DFT results

formula  case  theory  remark  result
rearranged OH-terminated amorphous Al2O3 after adsorption of 7.2 HF/nm²  lateral cell area of 1.11 nm²  r²SCAN+rVV10  a rebuilt layer, which a real surface needn't reach; one patch of a glass that a learned potential made  Q_Bader (mean) of added F bound to 1 Al -0.87 e; mean F-Al bond distance for added F coordinated to 1 Al 1.701 Å
amorphous HfO2 with 6.7 OH per nm², after adsorbing 6.7 HF per nm²  1.20 nm² cell  r²SCAN+rVV10  a rebuilt layer, which a real surface needn't reach; one patch of a glass that a learned potential made  Q_Bader (mean) of added F bound to 1 Hf -0.77 e; mean F-Hf bond distance for added F coordinated to 1 Hf 2.029 Å
initially clean Al(110) after adsorption of 13.3 F atoms per nm²  lateral cell area of 0.90 nm²  r²SCAN+rVV10  a rebuilt layer, which a real surface needn't reach  mean Bader atomic charge q_B of added F bonded to 2 neighboring Al, one or more of them over 0.6 Å higher than the F -0.93 e; average distance between added F and its bonded Al neighbors (2 in all, at least one more than 0.6 Å above it) 1.812 Å
initially clean Mo(110) after adsorption of 28.6 F atoms per nm²  lateral cell area of 0.84 nm²  r²SCAN+rVV10  a rebuilt layer, which a real surface needn't reach  Q_Bader (mean) of added F bound to 2 Mo -0.68 e; mean F-Mo bond distance for added F coordinated to 2 Mo 2.053 Å
clean (10-10) surface of GaN following HF adsorption to a coverage of 4.1 molecules/nm²  lateral cell area of 0.99 nm²  r²SCAN+rVV10  -  Q_Bader (mean) of added F bound to 1 Ga -0.76 e; mean F-Ga bond distance for added F coordinated to 1 Ga 1.773 Å
initially bare anatase TiO2(101), after replacing 7.8 O per nm² by S  lateral cell area of 1.16 nm²  r²SCAN+rVV10  -  Q_Bader (mean) of added S bound to 2 Ti -0.80 e; mean S-Ti bond distance for added S coordinated to 2 Ti 2.309 Å
Si(111), with one H on each top Si atom, after adsorbing 1.7 HCl per nm²  1.15 nm² cell  r²SCAN+rVV10  a rebuilt layer, which a real surface needn't reach  Q_Bader (mean) of added Cl bound to 1 Si -0.77 e; mean Cl-Si bond distance for added Cl coordinated to 1 Si 2.085 Å
a rearranged form of bare β-Ga2O3(010), after adsorbing 10.2 H per nm²  1.37 nm² cell  r²SCAN+rVV10  a rebuilt layer, which a real surface needn't reach  Q_Bader (mean) of added H bound to 1 Ga -0.37 e; mean H-Ga bond distance for added H coordinated to 1 Ga 1.543 Å